Task: estimate the PBEsol result for AsS3Tl3 in No. 160.
Answer: mean electron mass 0.31 m_e

Task: estimate the PBE+D3 result for GaInO3 in No. 8 (-3% [010] uniaxial strain).
Answer: mean electron mass 0.16 m_e

Q: What does revPBE give for Ca2NbO6Sc in No. 87 (remark: doubtful)?
A: The mean electron mass is 1.01 m_e.

Task: estimate the GFN1-xTB (tight binding) result for SnSi5Ge6 in C2.
Answer: mean electron mass 0.35 m_e

Task: estimate the PBE result for SnSiO4 in C2 (-3% biaxial strain in the (001) plane, other dimensions held).
Answer: mean electron mass 0.64 m_e

Task: estimate the PBEsol result for Cl3Ge2Mg2N3 in No. 146 ((10-10) in-plane biaxial strain of +1.2%).
Answer: mean electron mass 0.37 m_e

Task: estimate the PBE result for Be5Cd3Hg3S12Zn in No. 157 (-4.5% biaxial (0001) strain at constant perpendicular cell length).
Answer: mean electron mass 0.17 m_e

Task: estimate the PBE+D3 result for O8Si3Sn in No. 160.
Answer: mean electron mass 0.70 m_e

Q: What does PBE give for a two-dimensional crystal of tungsten ditelluride (WTe2) (uniaxial strain ε_xx = -1.5%, x ∥ shortest lattice vector)?
A: The mean electron mass is 0.32 m_e.

Q: What does GFN1-xTB (tight binding) give for HfS8Zr3 in No. 1 (-2.4% axial strain along [100] at fixed cross-section) (remark: doubtful)?
A: The mean electron mass is 8.14 m_e.

Task: estimate the PBEsol result for Al5InO12W in No. 1 (+1% biaxial (001) strain at constant perpendicular cell length).
Answer: mean electron mass 2.81 m_e

Q: What does PBE give for wurtzite cadmium telluride in No. 186?
A: The mean electron mass is 0.06 m_e.
As measured, CdTe (F-43m) has an electron mass of 0.11 m_e (298 K).

Task: estimate the r2SCAN result for WMoO6 in P21 (+2.25% uniaxial strain along [100], other dimensions held) (remark: doubtful).
Answer: mean electron mass 0.54 m_e

Task: estimate the PBEsol result for Ge2SSe3 in No. 5.
Answer: mean electron mass 0.54 m_e

Q: What does SCAN give for GeO8Zr3 in No. 10?
A: The mean electron mass is 0.60 m_e.

Task: estimate the PBE result for AlGaSb2 in No. 8 (-0.8% [001] uniaxial strain).
Answer: mean electron mass 0.09 m_e

Q: What does PBEsol give for O8SiZr3 in No. 215 (+2.4% [110] uniaxial strain)?
A: The mean electron mass is 2.60 m_e.

Task: estimate the r²SCAN+rVV10 result for CdPbSe2 in No. 8 (cell parameters taken from PbCdS2).
Answer: mean electron mass 0.50 m_e

Task: estimate the GLLB-SC result for ZrCl4 in P2/c.
Answer: mean electron mass 2.79 m_e

Task: estimate the r2SCAN result for a two-dimensional crystal of GeSb4Se8Sn.
Answer: mean electron mass 0.13 m_e

Q: What does GLLB-SC give for AlGa3Sb4 in No. 38 (under an applied pressure of 1.5 GPa)?
A: The mean electron mass is 0.04 m_e.

Q: What does revPBE+D3(BJ) give for InGa3Al2P6 in P3m1?
A: The mean electron mass is 0.39 m_e.

Task: estimate the PBE result for scandium(III) selenide (Sc2Se3) in No. 62 ((100) in-plane biaxial strain of +1%) (remark: doubtful: the gap is so narrow that the bands may be inverted).
Answer: mean electron mass 0.71 m_e

Q: What does PBEsol give for AlGaN2 in No. 156?
A: The mean electron mass is 0.22 m_e.